compound, space group, theory, density of states within about 0.4 eV of the Fermi level [states/eV per atom]
YAlSi, "I41md, no. 109", r2SCAN, 0.197